According to DFT (r2SCAN), monoclinic Mo2O3 [C2/m] has a volume of 11 Å³/atom. At the PBEsol, with HSE06's band energies level, BaZnO2 [P3121] shows an acoustic phonons' share of the electrons' resistance, to the nearest 5% of 5 %, a momentum relaxation time of electrons of 15 fs, an electron mobility from full matrix elements, along the best axis of 73 cm²/(V s), a size of the Seebeck coefficient with 10¹⁸ electrons per cm³, by that model of 330 μV/K, an electrons' density-of-states mass on HSE06's bands of 0.39 mₑ and an electron mobility in the basal plane, where the crystal is tetragonal, trigonal or hexagonal of 61 cm²/(V s).